Calculated properties

compound, space group, system, method, remark, result
silicon, -, "(C_{Si}–Sb_{Si}) defect complex, charge 0, spin 1/2, about C3v symmetry, nucleus: Si with 4 Si at 2.34 to 2.36 Å, 6.38 Å from the atom with the most spin, mean of 3 alike", r²SCAN on HSE06 geometries, the isotropic part lacks core polarization, A_iso(²⁹Si) -9.71 MHz; b(²⁹Si) (A∥ = a + 2b) -1.04 MHz
the reaction CH3C(CH2)CH3* → CH3C(CH2)CH2* + H* on Ru(10-15), -, -, rev-vdW-DF2, this method missed its lab check, forward activation barrier from the adsorbed reactant 0.14 eV; apparent activation energy relative to the gas-phase reactant -1.66 eV
adsorbate-free Mo(110), -, "surface Mo atom (bonded to H and 10 Mo; level with the adsorbate-free surface's top heavy atom) beside reacted SiH2 (split into SiH (on Mo) and H (on Mo)), adsorbed at an areal density of 0.89/nm²", RPBE ΔSCF on r²SCAN+rVV10 geometries, "its lab check passed, but had no case like this; other products may be lower", "EB(Mo 3d5/2) (EF = 0, calibrated to one experimental line) 227.70 eV; EB(Mo 3d5/2) − EB(substrate Mo 3d5/2) -0.19 eV"
"one Ru adatom on F/TiN(111) (θ_F = 1 ML, F on the sites of the next N layer)", -, -, r²SCAN+rVV10, an idealized termination, "closest F separation at the energetically most favourable adsorption site 2.10 Å; vertical distance above the outermost atom of the clean surface, at the minimum-energy site 0.58 Å; net Bader charge at the lowest-energy adsorption site -0.05 e; unsigned Hirshfeld spin moment of the adatom in its ground-state adsorption site 0.00 Bohr magnetons"
Rh2Si, Pnma, "(101) surface, outer planes as cut: Rh/Si/Rh/Rh at depths of 0.0/0.2/0.6/1.4 Å, axes: 5.5 × 3.9 × 7.4 Å", r²SCAN+rVV10//rev-vdW-DF2, not checked against measurements, E_vac − EF 4.48 eV
nickel at the coincidence-lattice interface between the (111) face of Cu and the (0001) face of Ru, -, "substituting on the most compressed Cu site, one solute atom per 0.72 nm², matched at 13:12 surface cells, rotated by 16.1°, Ru strained by -2.7% and -2.7%", r2SCAN meta-GGA, "not checked against measurements; an idealized interface, with no sites tried inside the Ru", segregation energy from substitutional solution in bulk copper (negative when the solute is bound) 0.03 eV
single Co adatom on a pseudomorphic Cu overlayer two atomic layers thick on Co(0001), -, -, transition-state theory on RPBE, "not checked against measurements; the added element's arrangement is assumed; only a scale, as the barrier is under 3 kT", k_hop per path along the easiest direction (T = 25 °C) 1.1e+12 s⁻¹; k_hop per path along the easiest direction (T = 100 °C) 1.2e+12 s⁻¹; k_hop per path along the easiest direction (T = 250 °C) 1.4e+12 s⁻¹; k_hop per path along the easiest direction (T = 400 °C) 1.5e+12 s⁻¹
gas-phase dissociation Si(allyl)Me3⁺ → Si(allyl)Me2 + CH3⁺, -, -, ωB97M-V//ωB97X-D3(BJ), not checked against measurements, dissociation energy at 0 K 5.40 eV
amorphous InGaZnO4 with an amorphous Al2O3 overlayer, -, "O vacancy (charge +2; 6.4 Å into the amorphous InGaZnO4 from the interface; nearest its centre are O at 1.2 Å, Zn at 2.1 Å and Zn at 2.1 Å) in a stack", PBEsol on HSE06 geometries, atoms' shifts narrowly missed their lab check; one small model of the interface; includes a wider rearrangement of the stack; atoms move off their sites; the defect has rebonded away from its first site, "defect-induced initial-state O 1s core-level shift for one atom 1.2 Å from the defect center 1.24 eV; initial-state ΔBE(Zn 2p) due to the defect (avg. of 2 atoms, 2.1 Å from defect center) 0.79 eV; defect-induced initial-state In 3d core-level shift for one atom 2.1 Å from the defect center 0.66 eV; defect-induced initial-state In 3d core-level shift for one atom 2.3 Å from the defect center 0.82 eV; defect-induced initial-state O 1s core-level shift for one atom 2.4 Å from the defect center 1.24 eV; defect-induced ΔEB(O 1s) (initial state, one atom 2.5 Å from the defect center, lower of 2 distinct values there) 0.62 eV"
gas-phase dissociative ionization e⁻ + TaEt → Ta⁺ + C2H5 + 2 e⁻, -, -, ωB97M-V//ωB97X-D3(BJ), not checked against measurements; an atom's spin-orbit lowering may be too small, minimum energy thermochemically required for the reaction at 0 K 9.97 eV
gas-phase reaction Co(iPr-amd)2 + H2 → CoH(iPr-amd) + HiPr-amd, -, "iPr-amd: N,N'-diisopropylacetamidinato", transition-state theory on ωB97M(2)//PBE0-D3(BJ), not checked against measurements; the saddle lies below the separated products; oxidative addition wasn't searched, log10 of the rate per molecule in s⁻¹ at a co-reactant partial pressure of 100 Pa and 200 °C -5.2; log10 of the rate per molecule in s⁻¹ at a co-reactant partial pressure of 100 Pa and 300 °C -3.7; log10 of the rate per molecule in s⁻¹ at a co-reactant partial pressure of 100 Pa and 400 °C -2.7
"4H-SiC(0001), with one H on each top Si atom", -, "reaction Si-H* + Hf(NMe2)4 → Si-Hf(NMe2)3* + HNMe2 (ligand exchange on a hydrogen-ended surface), 0.98 nm² cell", rev-vdW-DF2//r²SCAN+rVV10, not checked against measurements; on the hexagonally stacked one of this polytype's two terraces, binding energy before reaction (negative if bound) -0.56 eV; reaction energy from separated reactants to separated products 0.35 eV
*CH2N → *CH2 + *N on RuAl(100) (Al-terminated), -, -, r²SCAN+rVV10//rev-vdW-DF2, not checked against measurements, reaction energy with each species adsorbed separately 0.30 eV
one Au atom on substrate-free monolayer 1H-MoS2 with a Mo-centred vacancy including three of its first-shell S atoms (cut from the top face), -, -, RPBE on r²SCAN+rVV10 geometries, "not checked against measurements; a trap on the path costs more to leave; from below, a trap on the path costs more to leave; leaving the opening costs more", "energy barrier for penetration through the sheet from above, measured from the landing site 0.36 eV; Eb(bottom→top) through the sheet, referenced to the landing site 0.25 eV"
O vacancy with added NH near the a-Al2O3/a-InGaZn4O7 interface, -, 0.1 Å from interface 1 on the amorphous Al2O3 side, r2SCAN meta-GGA, one site in one model; the passivant doesn't stay bonded at the defect; includes a wider rearrangement of the stack; the same calculation in HSE06 missed its lab check, (+2/0) charge transition level above the VBM of amorphous InGaZn4O7 0.54 eV
a-InGaZnO (In:Ga:Zn = 4:1:1), -, "O atom (bonded to 2 In and 1 Zn; 3.29 Å from the defect) at an O vacancy (charge +2; the missing O was bonded to 3 In and 1 Zn; nearest metals In at 2.3 Å, In at 2.4 Å, In at 2.4 Å, Zn at 2.7 Å and Ga at 3.6 Å)", r2SCAN meta-GGA, such values missed their lab check; a learned potential made the glass; includes a lasting rearrangement of the glass, NQCC C_Q for ¹⁷O 4.59 MHz; quadrupolar asymmetry parameter ηQ 0.06
wurtzite AlN co-doped with Zn (8.33% of cation sites) and Si (8.33% of cation sites), -, "film orientation (0001), +1% biaxial strain, single quasi-random Al40Zn4Si4N48 supercell, lowest unconstrained path located for switching 48 formula units", HSE06 on r²SCAN+rVV10 geometries, -, calculated band gap (at the transition state) 4.33 eV
surface-bound CH4 on aluminum-terminated θ-CuAl2(001), -, -, RPBE//rev-vdW-DF2, the same calculation in rev-vdW-DF2 missed its lab check, chemisorption or physisorption energy (negative if bound) 0.05 eV
*CHNH → *HCN + *H on NbSi2(10-12) (Si-terminated), -, -, harmonic transition-state theory on r²SCAN+rVV10//rev-vdW-DF2, the same calculation in rev-vdW-DF2 missed its lab check on barriers; the surface itself rearranges, "log10 kf(200 °C) in s⁻¹ 4.6; log10 kf(300 °C) in s⁻¹ 6.1; log10 kf(400 °C) in s⁻¹ 7.2; log10 of the reverse rate coefficient in s⁻¹ per surface site at 300 °C, for unit coverages of the reacting species 2.0"
"gallium zinc oxide (amorphous, 2 Ga per 1 Zn)", -, "Zn atom (neighbours O at 1.91, 1.95, 2.05 and 2.09 Å; nearest metal Ga at 2.85 Å; 5.24 Å from the defect) at an O vacancy holding one H (charge 0; as H on metal; the missing O was bonded to 2 Ga and 1 Zn; nearest metals Ga at 1.7 Å, Ga at 2.1 Å, Zn at 2.2 Å, Ga at 3.1 Å and Ga at 3.3 Å)", LAK on r²SCAN geometries, a learned potential made the glass; it may ionize in a larger cell; this form is never the stable one in HSE06, Ns↑ − Ns↓ in the atom's PAW sphere 0.003 electrons; on-site p spin magnetisation within the PAW radius 0.003 electrons; net spin of d character in the atom's projector augmented-wave sphere 0.002 electrons
polar orthorhombic (Pca21) Hf0.5Zr0.5O2 with Sc on 12.5% of the cation sites and compensating vacancies on 3.12% of the O sites, -, "(111) film at -2% biaxial strain, one quasi-random Hf14Zr14Sc4O62 cell", r²SCAN+rVV10, the polar phase is strongly distorted, "average dynamical charge of Sc, Born (transverse) 3.92 e; average dynamical charge of Hf, Born (transverse) 5.19 e; average dynamical charge of Zr, Born (transverse) 5.31 e; average dynamical charge of O, Born (transverse) -2.62 e"
"polar orthorhombic (Pca21) HfO2 with Y on 6.25% of the cation sites, compensating vacancies on 1.56% of the O sites and uncompensated vacancies on 3.12% of the O sites", -, "stress-free, one quasi-random Hf30Y2O61 cell, lowest unconstrained path found for polarization reversal in 32 formula units", r2SCAN meta-GGA, not checked against measurements; an electronic state is unsure; the saddle is unconfirmed; a path that begins at a vacancy wasn't tried, activation barrier for ferroelectric switching 56.8 meV per formula unit
gas-phase reaction [B(NEtMe)3]2 → 2 B(NEtMe)3, -, -, ωB97M(2)//PBE0-D3(BJ), "not checked against measurements; a species has a lower, rearranged form; the dimer is a loose pair", enthalpy change of dissociation at 298 K 25.9 kJ/mol
wurtzite GaN with La on 33.3% of the cation sites, -, "(0001) film at +2% biaxial strain, one quasi-random Ga32La16N48 cell, single domain", r²SCAN+rVV10, functionals disagree widely, clamped-ion piezoelectric coefficient e33 -0.91 C/m²; internal-strain part of the piezoelectric stress constant e33 2.36 C/m²